Calculated properties

tetragonal KCuSiC in P4mm
functional: PET-OMAD-S (machine-learned potential)
volume: 26.8 Å³ per atom

orthorhombic La<sub>2</sub>LuNiAl<sub>3</sub>Ge<sub>2</sub> in Amm2
functional: PET-OMat-S (machine-learned potential)
volume: 21.1 Å³ per atom

monoclinic Ta<sub>2</sub>V<sub>4</sub>FeIr in Pm
functional: PBEsol
volume: 14.0 Å³ per atom

rhombohedral CoPd<sub>2</sub>PtSe<sub>6</sub> in R-3
functional: OFR2
volume: 19.0 Å³ per atom

monoclinic CaPb<sub>3</sub>Ag<sub>4</sub>Bi<sub>4</sub> in Cm
functional: MACE-MPA-0 (machine-learned potential)
volume: 28.7 Å³ per atom

triclinic NbWS<sub>3</sub>Se in P1
functional: rev-vdW-DF2
volume: 19.1 Å³ per atom

tetragonal Gd<sub>2</sub>CoAl<sub>4</sub>Ge<sub>2</sub> in I4/mmm
functional: PBEsol
volume: 18.2 Å³ per atom

rhombohedral GeSbSe<sub>3</sub> in R-3
functional: r2SCAN+D3(BJ)
volume: 26.7 Å³ per atom